First-principles data

When In2Ga2Se3Te [Pm] is calculated with PBE+D3(BJ) (remark: without LO-TO splitting), the highest zone-center phonon is 258 cm⁻¹.
When LuCoMnSi$_2$ [I$\bar{4}$m2, #119] is calculated with DFT (PBE) (remark: without LO-TO splitting), the highest zone-center phonon is 394 cm⁻¹.
We ran SevenNet-l3i5 (machine-learned potential) on HfTa$_2$Ge$_6$ [C222, #21] (remark: without LO-TO splitting) and found that its highest zone-center phonon is 253 cm⁻¹.
When Ti2NbAl3 [P-3m1] is calculated with MACE-MPA-0 (machine-learned potential) (remark: without LO-TO splitting), the highest zone-center phonon is 328 cm⁻¹.
When RhCo [P6$_3$/mmc, #194] is calculated with MACE-MPA-0 (machine-learned potential) (remark: without LO-TO splitting), the highest zone-center phonon is 251 cm⁻¹.
We ran SevenNet-l3i5 (machine-learned potential) on YVSi2 [Pmc21] (remark: without LO-TO splitting) and found that its highest zone-center phonon is 423 cm⁻¹.
When InGa2P2As [Imm2] is calculated with DFT (PBEsol) (remark: without LO-TO splitting), the highest zone-center phonon is 346 cm⁻¹.
We ran PET-MAD-S 1.6 (machine-learned potential) on AuCuSn$_2$ [P$\bar{3}$m1, #164] (remark: without LO-TO splitting) and found that its highest zone-center phonon is 204 cm⁻¹.
We ran DFT (PBE) on Ag$_2$ZnSnO$_4$ [C2/m, #12] (remark: without LO-TO splitting) and found that its highest zone-center phonon is 596 cm⁻¹.
When NaAgCo$_2$O$_4$ [C2/m, #12] is calculated with PET-MAD-S 1.6 (machine-learned potential) (remark: without LO-TO splitting), the highest zone-center phonon is 579 cm⁻¹.
When Ga$_3$PAsSb [P3m1, #156] is calculated with DFT (PBEsol) (remark: without LO-TO splitting), the highest zone-center phonon is 348 cm⁻¹.
We ran PET-OMat-S+D3(BJ) (machine-learned potential) on Ge5SiP6 [Cm] (remark: without LO-TO splitting) and found that its highest zone-center phonon is 472 cm⁻¹.
When La2Si3N4O3 [P-421m] is calculated with MACE-MPA-0 (machine-learned potential) (remark: without LO-TO splitting), the highest zone-center phonon is 1013 cm⁻¹.
When RuCoAl2 [P4/mmm] is calculated with SevenNet-0 (machine-learned potential) (remark: without LO-TO splitting), the highest zone-center phonon is 359 cm⁻¹.
When HgZn$_2$Se$_3$ [Imm2, #44] is calculated with Stillinger-Weber (force field) (remark: without LO-TO splitting), the highest zone-center phonon is 324 cm⁻¹.
We ran PET-OMat-S (machine-learned potential) on PtPdSn8 [C222] (remark: without LO-TO splitting) and found that its highest zone-center phonon is 152 cm⁻¹.